First-principles data

Q: What does DFT-r2SCAN give for a Ga atom (bonded to 4 O; 2.95 Å from the defect) at an O vacancy (charge 0; the missing O was bonded to 1 Ga and 2 Zn; nearest metals Ga at 1.4 Å, Zn at 1.8 Å, Ga at 2.9 Å, Zn at 3.1 Å and Ga at 3.8 Å) in underdense amorphous InGaZnO₄ of density 5.53 g/cm³ (remark: such values missed their lab check; a learned potential made the glass; the sign means little, as η is near 1)?
A: The quadrupole coupling C_Q of ⁷¹Ga is 6.7 MHz and the field-gradient asymmetry η is 0.96.